r2SCAN gives Rb2MnCu2Te4 (space group C2/m) a magnetic moment per atom of 0.42 μB per atom. rev-vdW-DF2 gives FeSeF (space group No. 156) a magnetic moment per atom of 0.94 μB per atom. HSE06 gives a (100)-cut slab of intermetallic Ir3Co (~8 Å thick) a magnetic moment per atom of 0.83 μB per atom. r2SCAN predicts that a (11-20) slab of CaIr2O6 (calcium iridium oxide) (space group No. 162) (thickness t = 5.2 Å) has a magnetic moment per atom of 0.24 μB per atom.